First-principles data

Q: What does rev-vdW-DF2//r2SCAN+rVV10 give for the reaction N-H* + Hf(NMe2)4 → N-Hf(NMe2)3* + HNMe2 (first ligand exchange) on θ-TaN(0001) terminated by a full layer of NH at the sites of the next N layer (0.89 nm² surface cell) (remark: r2SCAN+rVV10 missed its lab check on barriers; a higher saddle may lie on the way; crowded by its periodic images; includes a rearrangement after desorption; its electronic state is in doubt)?
A: The overall barrier height, largest energy difference between any state and a later, higher one, counting desorption is 0.77 eV.